First-principles data

## MgTi2Ir2Sn2 [I-42d]
r²SCAN with independent particles and HSE06's gap results
maximum theoretical power conversion efficiency (PCE) of a solar absorber layer 30 nm thick: 17.3 %

## tetragonal CsAuCl3 perovskite [I4/mmm]
r²SCAN+rVV10 with independent particles and HSE06's gap results
remark: on HSE06's gap
maximum theoretical power conversion efficiency (PCE) of a solar absorber layer 30 nm thick: 22.4 %
linear absorption coefficient at a wavelength of 589 nm: 47.70 per μm

## mixed-valence perovskite CsAuI3
r²SCAN+rVV10 with independent particles and HSE06's gap results
remark: on HSE06's gap
maximum theoretical power conversion efficiency (PCE) of a solar absorber layer 30 nm thick: 17.5 %
linear absorption coefficient at a wavelength of 589 nm: 27.00 per μm